Mg2CdSc6In3 [C2/m] | DFT (PBEsol) (remark: doubtful: the cell and its end members may not have kept one structure) | excess enthalpy over a mechanical mixture of P4/mmm MgSc₂In and P4/mmm CdSc₂In: 5.822 meV/atom